Simulation summary

formula; symmetry; case; method; remark; result
hexagonal lanthanum sesquioxide; P3̄m1; Oᵢ–Oᵢ center, in its lowest form at each charge; HSE06; "the pair may not be bound; not checked against measurements"; "defect level E(0/-2) − Ev, hydrostatic strain with ΔV/V₀ = -1.5% 1.922 eV; defect level E(0/-2) − Ev, hydrostatic strain with ΔV/V₀ = +1.5% 1.892 eV; (0/-2) charge transition level above the VBM at -2% biaxial strain in the (001) plane 1.952 eV; (0/-2) charge transition level above the VBM at +2% biaxial strain in the (001) plane 1.771 eV; (0/-2) charge transition level above the VBM at -1% strain under uniaxial stress along [100], most favorable defect orientation 1.899 eV; (0/-2) charge transition level above the VBM at +1% strain under uniaxial stress along [100], most favorable defect orientation 1.906 eV"
cubic BAs; F-43m; interstitial H, in the lowest form on its migration path; HSE06; not checked against measurements; "relaxation volume in charge state -1 with the Fermi level at the valence band maximum 6.4 Å3; relaxation volume in charge state -1 with the Fermi level at the conduction band minimum 7.5 Å3"
zincblende boron monophosphide; -; Fᵢ center, in the growth that favours it most, with chemical potentials relative to the elements of -3.68 eV for F; r²SCAN with HSE06 band edges; "a lower state may be missing; not checked against measurements"; "formation energy at the VBM for charge state +1 4.22 eV; formation energy at the VBM for charge state 0 5.35 eV; formation energy at the VBM for charge state -1 7.05 eV; formation energy for EF in the middle of the band gap 5.20 eV"
amorphous InGaZnO4 of low density (5.24 g/cm³); -; "O atom (neighbours Zn at 1.90 Å (which has 3 O), Ga at 1.96 Å (5 O), In at 2.23 Å (5 O), In at 2.49 Å (5 O); 3.26 Å from the defect) at an O vacancy (charge +2; the missing O was bonded to 1 Ga and 2 Zn; nearest metals Zn at 2.1 Å, Zn at 3.1 Å, Zn at 3.3 Å, Zn at 3.4 Å and In at 3.4 Å)"; r2SCAN; "not checked against measurements; a learned potential made the glass; includes a lasting rearrangement of the glass; without the cell's charged background, about 0.2 eV higher per unit of positive charge; with the core hole its sign may differ"; "O 1s XPS binding energy shift (initial-state approximation) referenced to the mean of all O sites in the defect-free film 0.58 eV; defect-induced initial-state shift in the O 1s binding energy of the same atom 1.15 eV"
decomposition of surface-bound HCHO to surface-bound HCO and hydrogen adatom on Ir(211); -; -; harmonic transition-state theory on RPBE//rev-vdW-DF2; -; "log10 of the forward rate constant in s⁻¹ at 200 °C 11.8; log10 of the forward rate constant in s⁻¹ at 300 °C 12.0; log10 of the forward rate constant in s⁻¹ at 400 °C 12.2; base-10 logarithm of the per-site reverse rate constant in s⁻¹ at 300 °C and unit coverages 5.3; log10 of the reactive uptake coefficient per gas-surface collision at T = 300 °C 0.0"
hydrogen-covered germanium (111) surface; -; "reaction SiH2Cl2(g) + H* → SiHCl2* + H2(g) (exchange with a surface group; the two bonds swap partners) at a surface Ge atom, 1.25 nm² cell"; ωB97M-V//r²SCAN+rVV10; not checked against measurements; "adsorption energy before reaction (negative if bound) -0.28 eV; E(separated products) − E(separated reactants) -0.38 eV; reaction energy from separated reactants to adsorbed products, before desorption -0.42 eV; ΔE_des of the gaseous product 0.04 eV"
loss of Cl⁻ from InClI on gas-phase electron attachment to leave neutral InI; -; -; PBE0-D3(BJ)//ωB97X-D3(BJ); not checked against measurements; thermodynamic threshold (T = 0 K) -1.43 eV
Si₀.₅Ge₀.₅(100)-(2×1):H surface (one H on each dimer atom) with 19.6 O per nm² then adsorbed; -; reaction H2O(g) → O(surface) + H2(g), 1.23 nm² cell; RPBE//r²SCAN+rVV10; "r2SCAN+rVV10 missed its lab check on metals; a rebuilt layer, which a real surface needn't reach; one random arrangement of the alloy"; mean energy change of the reaction on going from zero to this coverage -0.80 eV